{"formula": "hexagonal CdSe(11-20) deposited on cubic BN(110)", "xc": "r²SCAN+rVV10 with HSE06 band edges", "valence offset (film less substrate) [eV]": 1.14, "conduction offset (film less substrate) [eV]": -3.20}
{"formula": "cubic K2SnCl6(100) deposited on cubic RbBr(100)", "xc": "r²SCAN+rVV10 with HSE06 band edges", "valence offset (film less substrate) [eV]": -0.374, "conduction offset (film less substrate) [eV]": -2.04}
{"formula": "hexagonal K3As(0001) on cubic Si(111), lattice match 2", "xc": "r²SCAN+rVV10", "shortest distance across [Å]": 2.35}
{"formula": "tetragonal HfSiO4(101) on monoclinic ZrSe3(001)", "xc": "r²SCAN+rVV10", "work of separation [J/m²]": 0.480, "shortest distance across [Å]": 2.99, "interface dipole [eV]": 0.571}
{"formula": "Re/ZnTe(001) stack", "xc": "r²SCAN with HSE06 band edges", "remark": "this method failed a lab check: a barrier's change between two contacts on one III–V crystal; this method failed a lab check: a barrier's change between two nitrides or other such compounds on Si or Ge", "electron barrier [eV]": 1.66, "hole barrier [eV]": 0.298}
{"formula": "cubic NiAl(110)/cubic Cu2O(110) interface", "xc": "r²SCAN+rVV10 with HSE06 band edges", "remark": "this method failed a lab check: a barrier's change between two metals on one substrate", "electron barrier [eV]": 0.824, "hole barrier [eV]": 1.13}
{"formula": "Fm-3m Rb2O(110) on Pnma Sb2S3(100)", "xc": "r²SCAN+rVV10", "work of separation [J/m²]": 0.671, "shortest distance across [Å]": 1.90, "interface dipole [eV]": -1.73}
{"formula": "I-42d AgInS2(110) on I-42d CdSnP2(110)", "xc": "r²SCAN+rVV10 with HSE06 band edges", "valence offset (film less substrate) [eV]": -0.474, "conduction offset (film less substrate) [eV]": -0.219}
{"formula": "CaI2/SbI3 van der Waals heterostructure", "xc": "r²SCAN+rVV10", "binding energy [meV/Å²]": 8.18, "spacing [Å]": 3.84, "interface dipole [eV]": -0.0265}
{"formula": "cubic ScAl3(111) on trigonal CaMg2As2(0001)", "xc": "r²SCAN+rVV10", "remark": "this method failed a lab check: work of separation", "work of separation [J/m²]": 0.987}
{"formula": "cubic SmRh(110) on cubic GaAs(110)", "xc": "r²SCAN+rVV10", "remark": "this method failed a lab check: work of separation", "work of separation [J/m²]": 1.88}
{"formula": "tetragonal TaO2(110)/orthorhombic BaPdS2(010) interface", "xc": "r²SCAN+rVV10 with HSE06 band edges", "remark": "this method failed a lab check: a barrier's change between two metals on one substrate", "electron barrier [eV]": 0.407, "hole barrier [eV]": 0.795}